compound, space group, case, method, calculated bandgap [eV], expt.
Mg3SrBa4Si4, Pm, -, revPBE0, 0.95, -
TiCaF6 (1 0 0) surface, C2/m, 12.3 Å slab, DFT-r2SCAN, 5.13, -
IrNiCu2, P4mm, "(110) surface, 5.5 Å film", DFT (LDA), 0.00, -
KBr2, C2/m, -, HSEsol, 3.29, -
Ba8As4SeS, F-43m, -, r2SCAN+D3(BJ), 1.23, -
PdRu3Zr2Si3 (0 1 0) surface, Amm2, 21.7 Å slab, DFT-PBEsol, 0.00, -
Ni2CaO5 (1 0 0) surface, Pmmn, 8.9 Å slab, DFT-HSE06, 2.06, -
Ni6PtPdB4, Amm2, -, DFT-HSE06, 0.00, -
Pd6La2P (0001) surface, R-3m, 17.0 Å slab, r2SCAN+SOC, 0.00, -
PtTa (1 0 1) surface, P4/mmm, 13.8 Å slab, HSE12s, 0.00, "bulk PtTa (phase not stated): band gap = 0 eV (a metal, no gap)"
SnLi2K2Te4 (1 1 0) surface, Fmm2, 4.3 Å slab, DFT (LDA), 1.39, -
Ga3Co2Ti3 (10-10) surface, P-62m, 17.1 Å slab, DFT-HSE06, 0.00, -
Pt2CoRh (11-20) surface, R-3m, 4.0 Å slab, HSEsol, 0.00, -
AgAu3Al4S2Te6, P1, -, HSE12, 2.29, -
GeSiCSn, Pmm2, -, r2SCAN+SOC, 0.00, -
Mg2Si (1 1 1) surface, Fm-3m, 3.7 Å slab, HSE06@PBE, 1.31, "bulk Mg2Si (antifluorite, Fm-3m): band gap = 0.77 eV (0 K, indirect)"